Computed values

formula & space group & case & theory & remark & result \\
\hline
ordered Hf$_{0.5}$Ti$_{0.5}$Si$_2$ & Amm2 & -1% biaxial strain parallel to (010) & PET-OMAD-S (machine-learned potential) & - & energy relative to the unstrained cell 2.064 meV/atom; mean in-plane stress, positive in tension -2.258 GPa \\
La2PdCuSb4 & P-4m2 & +1.5% shear strain between [110] and [001] & PET-MAD-S 1.6 (machine-learned potential) & - & energy relative to the unstrained cell 0.294 meV/atom; shear stress 0.276 GPa \\
Zr$_2$Pd$_5$Zn$_5$ & Cm & +0.8% biaxial strain parallel to (001) & PET-OMat-S (machine-learned potential) & - & energy relative to the unstrained cell 1.197 meV/atom; mean in-plane stress, positive in tension 1.431 GPa \\
Cu$_4$Zn$_4$AsP$_3$ & P-43m & -3% biaxial strain parallel to (001) & LDA & doubtful & energy relative to the unstrained cell 8.333 meV/atom \\